* H interstitial near the amorphous Al2O3/bixbyite In2O3(001) interface, 7.3 Å into the bixbyite In2O3 from interface 1, bonded to 1 O at charge +1, bonded to 2 In at charge -1: DFT (r2SCAN) (remark: one site in one model; one charge is only metastable; its depth differs with its charge; the same calculation in HSE06 missed its lab check) ε(+1/0) relative to the valence band maximum of bixbyite In2O3 4.43 eV, ε(+1/-1) relative to the valence band maximum of bixbyite In2O3 3.02 eV